First-principles data

| Crystal | Symmetry | Case | Method | Remark | Result |
|---|---|---|---|---|---|
| hexagonal AgAlHfNi | P6₃mc | - | MACE-MPA-0 (machine-learned potential) | - | volume 16.5 Å3/atom |
| tetragonal AlCaPdSi₂ | I-4m2 | under biaxial strain of +3.6% in the (100) plane | r2SCAN | - | volume 18.4 Å3/atom |
| orthorhombic AuNa₂O₂Rb | Pnnm | - | HSE06 | - | calculated electronic band gap 3.48 eV |
| monoclinic C₂N₂S₂Zn | P2₁/c | - | rVV10 | - | conduction-band effective mass 1.16 m_0 |
| TaNbW2BC | P1 | - | PET-OMat-S (machine-learned potential) | - | vt (polycrystal) 2.802 km s⁻¹; elastic-constant Debye temperature TD 391.1 K |
| Y3LuGa3B | Cm | - | r2SCAN | doubtful: two programs disagree under PBEsol | mean bond length at the B site for 2-fold coordination 2.281 Å; mean bond length at the Ga site for 2-fold coordination 2.477 Å |
| trigonal CdO₆SnTe | P312 | - | PBEsol | - | conduction-band effective mass 0.23 m_0 |
| Hf2AgGa | Fm-3m | - | PBEsol | - | lowest optical phonon frequency at Γ (imaginary shown as negative) 110.3 1/cm |
| monoclinic ordered Ga₀.₈Al₀.₂ | C2/m | - | PBEsol | without LO-TO splitting | ω_max(Γ) 210 1/cm |
| tetragonal PbTa₂ | I4/mmm | under biaxial strain of -1.2% in the (110) plane | MACE-MPA-0 (machine-learned potential) | - | volume 19.2 Å3/atom |
| trigonal Bi₄S₇Sn | P-3m1 | +1.2% uniaxial deformation along [11-20] | vdW-DF2 | - | strain-induced change in total energy 0.788 meV per atom; tension-positive uniaxial stress 0.744 GPa |
| LiLaOS | P4/nmm | - | r2SCAN | doubtful: two programs disagree under PBEsol | lattice thermal conductivity κL along c at 300 K 3.190 W/(m K) |
| hexagonal barium zinc oxysulfide | P6₃mc | - | DSH | - | calculated minimum direct band gap 4.372 eV |
| monoclinic La₃S₃Se₂TeTl₃ | Cm | - | r2SCAN | - | calculated electronic band gap 2.02 eV |
| BaAgF6 | R-3m | - | r2SCAN | - | DOS within ~0.2 eV of EF 0.696 states/eV per atom |
| GeSi3 | Pmma | -1% uniaxial strain along [100] | GFN1-xTB (tight binding) | - | volume 22.4 Å3/atom |